Calculated properties

Q: What does DD-RSH-CAM give for Al-site Er in tetragonal ordered AlSb0.5As0.5 (space group P-4m2, tetragonal) (atomically ordered alloy)?
A: The r_min(Er–As), charge state q = 0 is 2.74 angstrom and the magnitude of the Er displacement from its lattice site for defect charge 0 is 0.21 angstrom.